{"compound": "a-InGaZnO4 (cooling rate 3 K/ps)", "system": "O atom (bonded to 2 In and 2 Zn; 3.23 Å from the defect) at an O vacancy (charge +2; the missing O was bonded to 2 In and 1 Zn; nearest metals In at 2.2 Å, Zn at 2.5 Å, Ga at 2.9 Å, In at 3.4 Å and Zn at 3.5 Å)", "method": "HSE06 on r2SCAN geometries", "remark": "such values missed their lab check; a learned potential made the glass", "quadrupole coupling C_Q of ¹⁷O [MHz]": -3.00}